First-principles data

crystal & space group & case & method & remark & result \\
\hline
bare (0001) face of ruthenium & - & reaction Hf(NO3)4 → HfN4O12* (with its ring open) at a full inhibitor layer of butanethiol (bound by BuSH → C4H9S* + ½ H2; 5.7 per nm²), A = 1.57 nm² per cell & optB88-vdW//r²SCAN+rVV10 & not checked against measurements; a product has no bond to the surface, and might desorb; the inhibitors move aside, over an unknown barrier & energy change of reaction from isolated reactants to adsorbed products -1.20 eV \\
α-cristobalite SiO2(101) with 4.9 single silanols per nm² & - & C atom (in a molecule with no bond to the surface; bonded to H, O and C) of intact adsorbed butanal, coverage 0.61 per nm² & r²SCAN on r²SCAN+rVV10 geometries & at best metastable, as a reacted form is lower & Q$_{Bader}$ of C (ground state) 0.97 e \\
a-InGaZnO (In:Ga:Zn = 10:1:1) & - & In atom (bonded to 6 O; 3.66 Å from the defect) (the higher in shift of 2 such) at an O vacancy holding two H (charge 0; as two H on metals; the missing O was bonded to 4 In; nearest metals In at 2.1 Å, In at 2.2 Å, In at 2.3 Å, In at 2.3 Å and In at 3.4 Å) & r²SCAN & not checked against measurements; a learned potential made the glass; with the core hole its sign may differ & initial-state In 1s core-level shift (CLS) from the mean In binding energy in the defect-free film -0.11 eV; ΔE$_B$(In 1s, initial state) with respect to the same site in the defect-free cell 0.07 eV \\
Al$_2$O$_3$ (amorphous, 7.2 surface F per nm²) & - & Cl atom (bonded to Ta; Cl-Ta 2.33 Å) of intact adsorbed TaCl5, adsorbate coverage of 0.90 per nm² & HSE06 ΔSCF on r²SCAN+rVV10 geometries & not checked against measurements; one small patch, and a learned potential made the glass; the surface is metastable, as it has a lower form; a bond of the surface opens & Cl 2p3/2 XPS chemical shift with respect to the Cl atom of gas-phase TaCl$_5$ that is bound to Ta and lies 2.27 Å from its non-hydrogen neighbour -1.48 eV \\
cyclo[CCHCH(O)CHCHCH]* → cyclo[CCCH(O)CHCHCH]* + H* on Ir(211) & - & - & harmonic transition-state theory on r²SCAN+rVV10//rev-vdW-DF2 & the same calculation in rev-vdW-DF2 missed its lab check on barriers & log10(k$_f$/s⁻¹) at 200 °C 11.0; log10(k$_f$/s⁻¹) at 300 °C 11.4; log10(k$_f$/s⁻¹) at 400 °C 11.7; log10(k$_{rev}$/s⁻¹) at 300 °C, per site at unit coverages 5.0 \\
amorphous Si$_3$N$_4$ substrate covered with NH$_2$ at 4.3 per nm² and NH at 4.3 per nm² & - & etch step (*N)2SiF2 + HF(g) + H2O(g) → (*N)SiF3 + *NH + H2O(g) (HF breaking the Si-N back bond, with H2O as the proton's relay; once the site has reacted with 1 HF), 1.16 nm² slab cell, reaction at the Si with starting bonds of 1.59 and 1.61 Å to F and 1.73 and 1.75 Å to N, of which the 1.73 Å one is cleaved & rev-vdW-DF2//r²SCAN+rVV10 & not checked against measurements; one patch of a glass that a learned potential made; one site of one small amorphous model; the surface is metastable, as it has a lower form & simultaneous adsorption energy of both reactant molecules (below zero when bound) -1.07 eV; E(separated products) − E(separated reactants) at the best site found -1.25 eV \\
zinc blende boron monophosphide & - & Ge on the B site, defect charge +1, concentration 1e20 cm⁻³, carrier-phonon scattering not included & HSE06 (partly with r²SCAN force constants) + T-matrix and Boltzmann transport & the same calculation in r2SCAN missed its lab check on dopants that give free carriers; from a small supercell, whose images affect the defect strongly & phonon thermal conductivity at 300 K with mean free paths limited to 20 nm by boundary scattering 27.9 W/m·K; phonon thermal conductivity at 300 K with mean free paths limited to 100 nm by boundary scattering 62.3 W/m·K; phonon thermal conductivity at 300 K with mean free paths limited to 1000 nm by boundary scattering 105 W/m·K \\
rock salt titanium(IV) carbide & - & Fe on the Ti site & r²SCAN & not checked against measurements & V$_{rel}$ -3.3 Å3; m$_{loc}$ (solute) 2.3 Bohr magnetons; defect-induced change in total magnetic moment 2.5 Bohr magnetons; slope of the defect formation energy versus biaxial strain in the (001) plane (tensile positive) 81 meV/%; strain derivative of the defect formation energy under uniaxial tension along [100] 33 meV/% \\
BuSH adsorbed on bare NiAl(110) & - & molecularly adsorbed at 1.08 per nm² & vdW-DF2 & the same calculation in r2SCAN+rVV10 missed its lab check & adsorption energy, defined as E(adsorbate/surface) − E(surface) − E(free adsorbate) -0.45 eV \\
low-density a-InGaZnO$_4$ model with ρ = 5.24 g·cm⁻³ & - & Zn atom (neighbours O at 1.97, 1.97 and 2.02 Å; H at 1.64 Å; nearest metal Zn at 3.10 Å; 1.64 Å from the defect) at interstitial H (charge -1; as H on metal; nearest metals Zn at 1.6 Å, In at 2.0 Å, Ga at 2.9 Å, Ga at 3.1 Å and In at 3.3 Å) & HSE06 on r²SCAN geometries & such values missed their lab check; a learned potential made the glass; usually not the lowest form at this charge & QCC C_Q for Zn-67 9.6 MHz; electric field gradient asymmetry parameter 0.25 \\
4H-carborundum & #186 & Y on the C site, 4H phase, Y displaced from the quasi-cubic C site into an interstitial-vacancy-like geometry, +3 charge state, 1×10²⁰ defects per cm³, without phonon-electron scattering, isotropic average & PBEsol (partly with r²SCAN force constants) + T-matrix and Boltzmann transport & the same calculation in r2SCAN missed its lab check on dopants that give free carriers; the defect's scattering is probably a little low; from a small supercell, whose images affect the defect strongly; sensitive to a small gap between the defect's levels & κ$_{lat}$ at 300 K with the defect modeled as a pure force-constant perturbation 151 W/m·K \\
amorphous In-Ga-Zn oxide (In:Ga:Zn = 1:3:6) & - & O atom (bonded to 1 In, 1 Ga and 2 Zn; 2.48 Å from the defect) at interstitial H (charge +1; as a hydroxyl; nearest metals Ga at 2.4 Å, Zn at 2.4 Å, Ga at 2.6 Å, In at 2.9 Å and Ga at 3.1 Å) & LAK on r²SCAN geometries & such values missed their lab check; a learned potential made the glass & ¹⁷O quadrupolar coupling constant C_Q 2.52 MHz \\
bare (0001) face of cobalt & - & 3-hexyne adsorbed, A = 0.84 nm² per cell & transition-state theory on optB88-vdW//r²SCAN+rVV10 & not checked against measurements & activation energy for molecular desorption from the Arrhenius equation at 250 °C 2.78 eV; log10 k$_{des}$ (k$_{des}$ in s⁻¹) for desorption of the intact molecule at 150 °C -14.3; log10 k$_{des}$ (k$_{des}$ in s⁻¹) for desorption of the intact molecule at 250 °C -8.0; log10 k$_{des}$ (k$_{des}$ in s⁻¹) for desorption of the intact molecule at 350 °C -3.7; log10 k$_{des}$ (k$_{des}$ in s⁻¹) for desorption of the intact molecule at 450 °C -0.6 \\
Si(100)-(2×1) fully terminated by H–Si–Si–NH$_2$ dimers, all oriented the same way along the row & - & reaction NH2* + aniline → NHPh* + NH3 (surface group's replacement), in-plane supercell area of 1.18 nm² & r²SCAN+rVV10 & not checked against measurements & activation energy from the adsorbed state 1.42 eV; TS energy relative to isolated reactants 0.79 eV; reverse barrier from the adsorbed products 1.38 eV; maximum rise in energy from any state to a later one on the full reaction and desorption profile 1.42 eV \\
bare Cu(111) & - & reaction Hf(NEtMe)4 → Hf(NEtMe)3* + NEtMe* (Hf(NEtMe)4 = tetrakis(ethylmethylamido)hafnium) at a full inhibitor layer of 3-hexyne (bound by hexyne → C6H9* + ½ H2; 2.7 per nm²), less one molecule per cell,, 1.48 nm² cell, gas at 10 Pa & transition-state theory on r²SCAN+rVV10 & not checked against measurements; the inhibitors move aside, over an unknown barrier; the product can fall back, so it assumes a further step that takes 1 s; with estimated vibrations & log10 of the net rate per site in s⁻¹ at 150 °C, ignoring competing reactions -21.6; log10 of the net rate per site in s⁻¹ at 250 °C, ignoring competing reactions -20.7; log10 of the net rate per site in s⁻¹ at 350 °C, ignoring competing reactions -20.0 \\
hcp Ru(10$\bar{1}$0) with a thin melt-quenched TiN overlayer & - & layer areal density 43 atoms nm⁻², mean over 2 realizations, cleaved with the outermost plane 0.78 Å above the second, in-plane cell area 92 Å² & r²SCAN & not checked against measurements; a learned potential made the layer; so thin a layer can crystallize, which makes the result depend on the cell; a lower electronic state was found but not used & share of surface-reflected electrons that conserve k∥ 0.44; share of reflected electrons that change band 0.57 \\
the reaction NiCp2(g) + 3 SiH2I2(g) → NiSi2(s) + 2 CpH(g) + SiI2(g) + 4 HI(g) & - & - & ωB97M-V with measured sublimation enthalpies and rev-vdW-DF2's formation energy of the solid & this method missed its lab check & heat of reaction at 298 K (ΔH) 1.84 eV \\
BCl$_3$/H/Si$_{0.5}$Ge$_{0.5}$(100)-(2×1) with 1 ML H, i.e. one H per surface dimer atom & - & molecularly adsorbed at 0.82 per nm² & RPA@PBEsol//r²SCAN+rVV10 & not checked against measurements; one random arrangement of the alloy & adsorption energy, defined as E(adsorbate/surface) − E(surface) − E(free adsorbate) -0.24 eV \\
second transition state in the aqueous cleavage of the Si-H bond of SiHF2-H by water & - & 3 further explicit waters, in pure water, associative path; at this point: Si-H breaks and H transfer & B3LYP-D4/C-PCM & - & Si–H distance to the leaving group 1.709 Å; magnitude of the imaginary frequency ν‡ 926 cm-1 \\
vacancy-compensated Ba-doped Hf$_{0.5}$Zr$_{0.5}$O$_2$ in the antipolar Pbca structure, 6.25% Ba on cation sites, 3.12% V_O on O sites & - & cell and ions relaxed to zero stress, single Hf$_{15}$Zr$_{15}$Ba$_2$O$_{62}$ SQS cell & HSE06 on r²SCAN+rVV10 geometries & not checked against measurements & calculated energy band gap (counting any defect levels) 5.50 eV \\
a free-standing (201) film of 8 cation layers cut from antipolar orthorhombic (Pbca) ZrO2 & - & indexed on a 10.1 × 5.3 × 5.1 Å cell, bare & r²SCAN+rVV10 & not checked against measurements & mean bond length in cation plane 1 from each surface, averaged over both sides 2.061 Å; mean bond length in cation plane 2 from each surface, averaged over both sides 2.150 Å; mean bond length in cation plane 3 from each surface, averaged over both sides 2.168 Å; mean bond length in cation plane 4 from each surface, averaged over both sides 2.152 Å \\
gaseous AlBr2(PMe3) & - & name: dibromo(trimethylphosphine)aluminium & ωB97M-V//ωB97X-D3(BJ) & not checked against measurements & adiabatic electron affinity (AEA) 1.70 eV \\
the Rh adatom on Si-terminated B20 RhSi(110) & - & ideal cut, lowest-energy termination & RPBE & not checked against measurements; uses lower magnetic states in which it wasn't relaxed & effective formation energy at 300 °C relative to the stoichiometric bulk crystal 0.97 eV \\
bare (110) face of tungsten & - & reaction MoO2(acac)2 → MoO(acac)2* + O* (MoO2(acac)2 = bis(acetylacetonato)dioxomolybdenum), A = 1.48 nm² per cell & r²SCAN+rVV10 & this method missed its lab check on barriers; a higher saddle may lie on the way; other bonds change too; the saddle may be that of another motion & E$_{TS}$ relative to the separated reactants -6.26 eV; largest step barrier relative to a minimum on the path 0.12 eV \\